Computed values

At the ωB97X-D3(BJ) level, gaseous Mo(EtCp)H2⁺ (triplet, rearranged, cation of: (ethylcyclopentadienyl)dihydridomolybdenum) shows a ZPVE of 4.263 eV.
At the ωB97X-D3(BJ) level, gaseous InOCl⁺ (doublet, cation of: chlorooxoindium) shows a ZPVE of 0.086 eV.